Calculated properties

monoclinic Ni2Sc2Zr3 (#12) by HISS → computed bandgap energy 0.00 eV